DFT results

We ran ωB97M-V//r2SCAN+rVV10 on SiH3(NiPr2) adsorbed on GaN(0001), with NH2 on three in four of the top Ga atoms and NH3 on the rest (coverage 0.95 per nm², intact) (remark: not checked against measurements; the slab has an unscreened polarization field) and found that its energy of adsorption, negative when adsorption is favorable is -0.61 eV.
We ran r2SCAN+rVV10 on O₂ adsorption complex on hydroxylated α-Al₂O₃(0001) (5.1 terminal OH/nm², 5.1 bridging OH/nm²) (non-dissociative adsorption, θ = 0.73 nm⁻²) (remark: not checked against measurements) and found that its energy of adsorption, negative when adsorption is favorable is -0.12 eV.
We ran r2SCAN+rVV10//rev-vdW-DF2 on 1,3-C6H8 on (CH₃)₃CN-precovered Mo(110) (2.9 nm⁻²) (1.75 nm² cell, chd: 1,3-cyclohexadiene) (remark: the same calculation in rev-vdW-DF2 missed its lab check on clean surfaces) and found that its Ead (negative = bound) is -1.79 eV.
We ran r2SCAN+rVV10//rev-vdW-DF2 on CH3CHO adsorbed on Ir(100) (remark: the same calculation in rev-vdW-DF2 missed its lab check; some starts fell apart, so it may be short-lived) and found that its Ead (negative = bound) is -1.40 eV and its formation energy (gas-phase references: CH₄, H₂O, H₂) is 1.47 eV.